We ran r2SCAN on interstitial H in Ga7AlAs8 (F-43m) (an ordered alloy) and found that its Bader charge of the H atom (defect charge +1) is -0.32 e and its Bader charge of the H atom (defect charge -1) is -0.73 e.